revPBE gives Cd2HgTe3 in I-4m2 a computed minimum direct band gap of 0.335 eV.

PET-OMat-S (machine-learned potential) gives Ge1 S1 Se1 in P2/m, No. 10 (remark: doubtful: it includes the strain energy of another functional's geometry) an E_form of -0.1 eV atom⁻¹.

PBE predicts that a nanosheet of Ga1 In5 Se6 (remark: doubtful) has an electron affinity χ of 4.3 eV.

LDA gives BaSrRu2O6 in Imm2 (+2% biaxial strain in the (001) plane, other dimensions held) (remark: doubtful) a density of states within about 0.2 eV of the Fermi energy of 0.664 states/eV per atom, a maximum spin magnetic moment on a single atom of 0.759 μB and a strain energy per atom of 11.63 meV/atom.

PBE0@PBE predicts that Ga2GeSiO7 in Cm has a computed electronic band gap of 5.4 eV.

PBE gives F4 Mg1 Mn1 in Cmmm, No. 65 (+2% uniaxial deformation along [010]) a magnetic moment of 0.8 μ_B/atom.

PET-MAD-S 1.6 (machine-learned potential) gives C1 Re2 Si1 Y1 in Cmcm, No. 63 (sheared by +4.5% between the [001] and [010] axes) a strain energy per atom of 8.131 meV/atom and a τ of 3.763 GPa.

WC predicts that cubic antiperovskite Ca3SnO (sheared by +2.4% between the [001] and [110] axes) has a strain energy per atom of 2.159 meV/atom and a τ of 1.325 GPa.

As measured, S3 Sc2 (Fddd) has a band gap of 2.78 eV. r2SCAN predicts that S3 Sc2 in C2/m, No. 12 has a computed electronic band gap of 1.4 eV.

PET-OMat-S (machine-learned potential) gives SnHgSeTe in Pmm2 (+1.5% uniaxial strain along [010]) a cell volume per atom of 30 A^3/atom.

Measurements on unstrained InAs (F-43m) find a = 6.06 Å (300 K) and a density of 5.68 g/cm³ (300 K). LDA gives ZB InAs (+0.75% uniaxial deformation along [111]) an a-axis length of 6.035 Å, a volumetric mass density of 5.734 g/cm³, an average nearest-neighbor distance ⟨dNN⟩ of 2.612 Å, a distance from indium to the closest atom in its first coordination shell of 2.612 Å, a d_max from In to its first coordination shell of 2.618 Å and an average Poisson strain of -0.186 %.

PBEsol gives a nanosheet of Ga1 In5 Se4 Te2 (-3% in-plane biaxial strain) an electron effective mass m* of 0.18 mₑ.

RPBE gives a sheet of LaOBiS2 an E_vac − E_VBM of 5.2 eV.

GW (G0W0 from PBE) predicts that hexagonal Li3P in P63/mmc (+1% biaxial strain in the (11-20) plane, other dimensions held) has a computed electronic band gap of 1.5 eV.

PBEsol predicts that RuCo2NiSi8 in P2/m has a cell volume per atom of 13 A^3/atom.

PET-OMat-S (machine-learned potential) predicts that Au2 Li1 Na1 Se2 in P4mm, No. 99 has a cell volume per atom of 21 A^3/atom.